Calculations on Y3Co2Sn3 [C2/m] (-2.25% biaxial strain in the (001) plane) with PBEsol+DMFT yield a largest lasting magnetic moment of any d shell in the paramagnetic regime of 0.147 μ_B, a largest equal-time local magnetic moment of any d shell of 1.388 μ_B and a quasiparticle mass renormalization of 1.181. With MACE-MPA-0 (machine-learned potential), we obtain for BaHOBr [P63mc] a formation energy from the elements of -2.17 eV per atom. With SOGGA11, we obtain for WTl2OF5 [I4mm, #107] (remark: doubtful: the average over energy may be far from the value at the Fermi level itself, and can even change the other way) a DOS within ~0.2 eV of EF of 0.618 states/eV per atom. With DFT (LDA), we obtain for C6Cl3F3 [C2/c, #15] an electron band mass of 0.76 m₀.